Computed values

Compound, Space group, System, Theory, Calculated band gap [eV]
(100) scandium tantalate surface, #65, slab thickness = 13.3 Å, r2SCAN, 1.33